{"formula": "1T-HfSe₂", "case": "uniaxial strain ε = +1.6% along [1-100]", "xc": "HSE06+D3", "remark": "without LO-TO splitting", "highest-frequency Γ mode without LO–TO splitting [cm^-1]": 225}
{"formula": "CaGa2S2Se2", "sg": "Cccm", "case": "on the lattice of SrGa2S2Se2", "xc": "HSE06", "remark": "without LO-TO splitting", "highest-frequency Γ mode without LO–TO splitting [cm^-1]": 372}
{"formula": "tetragonal Al₄Co₅Ge", "sg": "P4/mmm, #123", "xc": "PBEsol", "remark": "without LO-TO splitting", "highest-frequency Γ mode without LO–TO splitting [cm^-1]": 404}
{"formula": "CuPt-ordered As₂GaIn", "xc": "PBEsol", "remark": "without LO-TO splitting", "highest-frequency Γ mode without LO–TO splitting [cm^-1]": 246}